Within vdW-DF2, Mg2LaZn2 (I4/mmm) is found to have an E_f of -0.35 eV atom⁻¹.